First-principles data

adsorbed Al(CH3)2 on IrAl(110) (mixed Al/Ir termination, Al precoverage 3.9 nm⁻²), simulation cell of 1.02 nm² in the surface plane / rev-vdW-DF2 / shortest bond from adsorbate Al to surface Ir: 2.68 Å / shortest bond from adsorbate Al to surface Al: 3.06 Å / Al-C bond length within the adsorbate: 2.00 Å / C-H bond length within the adsorbate: 1.10 Å